DFT results

Q: What does r2SCAN+rVV10 give for PdTe in R-3m?
A: The density is 8.58 g/cm³, the energy above competing phases is 72 meV/atom, the cohesive energy is 3.78 eV/atom and the states at Fermi level is 0.49 per eV per atom.
In experiments on PdTe (P63/mmc), the cohesive energy is 626 kJ/mol (heats of formation). In experiments on PdTe (kotulskite, nickeline type, P63/mmc), the density is 9.18 g/cm³.